Computed values

Q: What does r²SCAN+rVV10 give for La2CoIr3 (R-3m) (remark: doubtful: the cells may be in different spin or electronic states, so their differences needn't come from the stated change)?
A: The energy of mixing from LaIr2 and LaCo2 in the Fd-3m structure is -8.138 meV/atom.